## LaCuS₂ (space group P2₁/c)
DFT (r2SCAN) results
crystallographic density Dx: 5.33 g/cm^3
cohesive energy of the solid: 5.13 eV atom⁻¹
experimental value: density = 5.3 g/cm³ (monoclinic, single crystal, X-ray density)

## PbCuBr₃ (space group Cmcm)
r2SCAN+rVV10 results
crystallographic density Dx: 6.27 g/cm^3
decomposition energy (negative if stable): 46 meV per atom
cohesive energy of the solid: 3.06 eV atom⁻¹

## crystal of InSe grown at anion share 0.78 and a temperature of 650 °C, with cadmium doping of 10^17.7 per cm³
HSE06 defect energies in mass action results
dopant supersaturation: 0.0797 eV

## MgZnS2 (space group I-42d)
DFT (r2SCAN) results
magnetic moment per atom: 0.0 Bohr magnetons per atom